DFT results

Crystal; Space group; Functional; Remark; ΔH_mix relative to CdNSe₃ (R3̄) and CdNS₃ (R3̄) [meV atom⁻¹]
Cd2N2Se3S3; P1; HISS; doubtful: it includes the strain energy of another functional's geometry; -0.604